DFT results

| formula | symmetry | system | theory | remark | result |
|---|---|---|---|---|---|
| monoclinic In2Ga4Te3S3 | Cm, no. 8 | shear strain of +6.75% between the [010] and [001] directions | optB88-vdW | - | strain energy per atom 3.563 meV/atom; tangential stress 0.590 GPa |
| orthorhombic strontium zirconium oxide | Pnma, no. 62 | (100) plane strained biaxially by +2% | PET-OMat-S (machine-learned potential) | - | strain energy per atom 9.476 meV/atom; average of the two in-plane principal stresses (tension taken as positive) 5.205 GPa |
| tetragonal In4Ga3AlAs8 | P-4m2, no. 115 | under uniaxial strain of +3% in the [110] direction, other dimensions fixed | DFT-r2SCAN | - | strain energy per atom 6.738 meV/atom; axial stress under uniaxial loading (tensile positive) 2.825 GPa |
| trigonal Sr3Ta2TiO9 | P-3m1, no. 164 | under uniaxial strain of -2.4% in the [11-20] direction, other dimensions fixed | SevenNet-l3i5 (machine-learned potential) | - | strain energy per atom 6.243 meV/atom; axial stress under uniaxial loading (tensile positive) -6.517 GPa |
| rhombohedral CdHg3S4 | R3m, no. 160 | [1-100] axis strained uniaxially by +1.6% | PBEsol+D3(BJ) | - | strain energy per atom 0.662 meV/atom; axial stress under uniaxial loading (tensile positive) 0.564 GPa |
| Sr2PtNiO6 | R-3 | -1.5% biaxial strain in the (11-20) plane | SevenNet-l3i5 (machine-learned potential) | - | strain energy per atom 2.617 meV/atom; average of the two in-plane principal stresses (tension taken as positive) -2.247 GPa |
| In5Ga2PSb6 | R3m | +1% biaxial strain in the (0001) plane | DFT-PBEsol | - | strain energy per atom 1.793 meV/atom; average of the two in-plane principal stresses (tension taken as positive) 0.926 GPa |
| rhombohedral In4BNP4 | R3m, no. 160 | [0001] axis strained uniaxially by -1.2% | DFT-PBEsol | - | strain energy per atom 1.478 meV/atom; axial stress under uniaxial loading (tensile positive) -1.881 GPa |
| tetragonal YFeCd5 | P4/mmm, no. 123 | (110) plane strained biaxially by +1.6% | MACE-MPA-0 (machine-learned potential) | not the ground state | strain energy per atom 2.919 meV/atom; average of the two in-plane principal stresses (tension taken as positive) 1.271 GPa |
| orthorhombic AgSbSe | Pnma, no. 62 | [001] axis strained uniaxially by +1.6% | DFT-PBEsol | - | strain energy per atom 0.559 meV/atom; axial stress under uniaxial loading (tensile positive) 0.405 GPa |
| orthorhombic TiSiGe | Fdd2, no. 43 | [100] axis strained uniaxially by +3% | DFT (LDA) | doubtful | strain energy per atom 9.273 meV/atom |
| B1 yttrium mononitride | - | [001] axis strained uniaxially by +2% | DFT-r2SCAN | - | strain energy per atom 5.056 meV/atom; axial stress under uniaxial loading (tensile positive) 5.328 GPa |